| Formula | Space group | System | Functional | Result |
|---|---|---|---|---|
| VCu<sub>3</sub>Ba<sub>2</sub>S<sub>6</sub> | C2/c | (110) surface plane, S termination above S and Ba | r2SCAN meta-GGA | outward relaxation of surface S atoms relative to the slab center 0.12 angstrom |
| MoLuO<sub>4</sub>Br | P-1 | (001) surface plane, O termination above Br and Mo | r2SCAN meta-GGA | outward relaxation of surface O atoms relative to the slab center 0.03 angstrom |
| ordered Cd<sub>0.5</sub>Zn<sub>0.5</sub>Te | P-4m2 | (001) surface plane, half a plane of Zn termination above Te | r2SCAN+rVV10 | outward relaxation of surface Zn atoms relative to the slab center -1.37 angstrom |
| Mo<sub>3</sub>Tm<sub>2</sub>Si<sub>4</sub> | P2<sub>1</sub>/c | (100) surface plane, Si termination above Tm | r2SCAN meta-GGA | outward relaxation of surface Si atoms relative to the slab center -0.02 angstrom |
| α-Gd<sub>2</sub>NCl<sub>3</sub> | - | (010) surface plane, 0.5 Cl (out of NCl) termination above Gd, Cl, NCl<sub>0.5</sub> (out of NCl) and Cl | r2SCAN meta-GGA | outward relaxation of surface Cl atoms relative to the slab center -0.21 angstrom |
| Cd<sub>2</sub>Mg<sub>2</sub>TeSe<sub>3</sub> | C2 | (001) surface plane, half a plane of Te termination above Cd | r2SCAN+rVV10 | outward relaxation of surface Te atoms relative to the slab center 0.13 angstrom |
| Cs2ZnBr4 | Pnma, No. 62 | (001) surface plane, outermost layer Cs, subsurface 2 Br | r2SCAN+rVV10 | outward relaxation of surface Cs atoms relative to the slab center 0.03 angstrom |
| ZnPd<sub>3</sub>Sc<sub>4</sub> | P4/mmm | (104) surface plane, ZnPd3Sc4 termination above ZnPd3Sc4 | r2SCAN meta-GGA | outward relaxation of surface Pd atoms relative to the slab center -0.28 angstrom; outward relaxation of surface Zn atoms relative to the slab center 0.08 angstrom |